Calculated properties

- a C vacancy near the interface of SiO2 on 4H-SiC(11-20), 6.9 Å into the 4H-SiC from interface 1, at a site bonded to 4 Si: HISS (remark: one site in one model; shallow levels aren't counted) favored charge state with the Fermi energy at the 4H-SiC VBM 2 e, stable charge state at the CBM of 4H-SiC -2 e